Computed values

Within PET-OMAD-S+D3(BJ) (machine-learned potential), GeGaSbSe (space group P3m1) (remark: doubtful: it relaxed to a cell whose proportions differ from the given one's by over 8%) is found to have a minimum optical phonon frequency ω_min at the Γ point (imaginary modes negative) of 46.95 cm^-1. The (100) surface of CdZn2SSe2 (space group I-4m2) (6.0 Å film) was studied in HISS, where its electron affinity equals 3.5 eV. Within PET-MAD-S 1.6+D3(BJ) (machine-learned potential), HfZrCl4Br4 (space group P2) is found to have a bulk modulus of 13 GPa. The (110) surface of Sc5ZrAu4 (space group P4/mmm) (7.0 Å film) was studied in DFT-r2SCAN, where its work function Φ equals 3.5 eV.